r²SCAN predicts that Sc2AlN in #194 has a mean Bader basin volume (Sc) of 10.8 Å³, a mean Bader basin volume (Al) of 28.4 Å³ and a mean Bader basin volume (N) of 14.4 Å³.

r2SCAN+U predicts that PbNpOsO6 in #163 has a mean Bader basin volume (Pb) of 22.2 Å³, a mean Bader basin volume (Np) of 15.8 Å³, a mean Bader basin volume (Os) of 11.0 Å³ and a mean Bader basin volume (O) of 14.8 Å³.